In₀.₁₈₇₅Ga₀.₈₁₂₅As/InP heterojunction, pseudomorphic on InP(001) | HSE06 + spin-orbit coupling | barrier height for electrons going from In₀.₁₈₇₅Ga₀.₈₁₂₅As to InP 0.219 eV | barrier height for holes going from In₀.₁₈₇₅Ga₀.₈₁₂₅As to InP 0.539 eV | calculated band gap Eg of In₀.₁₈₇₅Ga₀.₈₁₂₅As 0.626 eV | calculated band gap Eg of InP 1.384 eV
In₀.₁₂₅Ga₀.₈₇₅As₀.₃₇₅P₀.₆₂₅/Al₀.₃₁₂₅Ga₀.₆₈₇₅P heterojunction, pseudomorphic on In₀.₀₆₂₅Al₀.₉₃₇₅P(110) | HSE06 + spin-orbit coupling | barrier height for electrons going from In₀.₁₂₅Ga₀.₈₇₅As₀.₃₇₅P₀.₆₂₅ to Al₀.₃₁₂₅Ga₀.₆₈₇₅P -0.108 eV | barrier height for holes going from In₀.₁₂₅Ga₀.₈₇₅As₀.₃₇₅P₀.₆₂₅ to Al₀.₃₁₂₅Ga₀.₆₈₇₅P 0.517 eV | calculated band gap Eg of In₀.₁₂₅Ga₀.₈₇₅As₀.₃₇₅P₀.₆₂₅ 1.791 eV | calculated band gap Eg of Al₀.₃₁₂₅Ga₀.₆₈₇₅P 2.200 eV
InP/In₀.₉₃₇₅Ga₀.₀₆₂₅As₀.₁₂₅P₀.₈₇₅ heterojunction, pseudomorphic on InP(001) | HSE06 + spin-orbit coupling | barrier height for electrons going from InP to In₀.₉₃₇₅Ga₀.₀₆₂₅As₀.₁₂₅P₀.₈₇₅ -0.054 eV | barrier height for holes going from InP to In₀.₉₃₇₅Ga₀.₀₆₂₅As₀.₁₂₅P₀.₈₇₅ -0.085 eV | calculated band gap Eg of InP 1.384 eV | calculated band gap Eg of In₀.₉₃₇₅Ga₀.₀₆₂₅As₀.₁₂₅P₀.₈₇₅ 1.246 eV
AlSb/In₀.₈₇₅Ga₀.₁₂₅As₀.₆₂₅Sb₀.₃₇₅ heterojunction, pseudomorphic on GaSb(001) | HSE06 + spin-orbit coupling (remark: a layer has next to no gap) | barrier height for electrons going from AlSb to In₀.₈₇₅Ga₀.₁₂₅As₀.₆₂₅Sb₀.₃₇₅ -1.231 eV | barrier height for holes going from AlSb to In₀.₈₇₅Ga₀.₁₂₅As₀.₆₂₅Sb₀.₃₇₅ -0.196 eV | calculated band gap Eg of AlSb 1.456 eV | calculated band gap Eg of In₀.₈₇₅Ga₀.₁₂₅As₀.₆₂₅Sb₀.₃₇₅ 0.029 eV